Simulation summary

ZnGeTeO6 (P42nm)
functional: an optimally tuned hybrid (PBE-based)
tuned short-range Hartree–Fock exchange fraction: 26.0 %
mean-square spread of the Wannier orbital chosen for optimal tuning: 0.80 Å²